Calculated properties

When thermal ALD of TiN on N/Ti-terminated TiN(100) from Ti(N(CH3)2)2Cl2, then (CH3)3CNH2 (doses: 10 Pa for 2 s then 100 Pa for 10 s, with 5 s purges) is calculated with a mean-field microkinetic model on optB88-vdW//rev-vdW-DF2 (worse than guessing on published processes) (remark: this model missed its lab check; the model lacks some of a nitride's states, so a lack of growth may be false; growth from the precursor alone may be false; the model has no sink for the precursor's carbon, so any that stays limits growth; no growth of TiN; that may be false, as this functional puts deposition too far uphill), the net N atom uptake per ALD cycle at 100 °C is 0.00 atoms/nm², the net Ti atom uptake per ALD cycle at 100 °C is 0.00 atoms/nm², the net N atom uptake per ALD cycle at 200 °C is 0.00 atoms/nm², the net Ti atom uptake per ALD cycle at 200 °C is 0.00 atoms/nm², the net N atom uptake per ALD cycle at 400 °C is 0.00 atoms/nm² and the net Ti atom uptake per ALD cycle at 400 °C is 0.065 atoms/nm².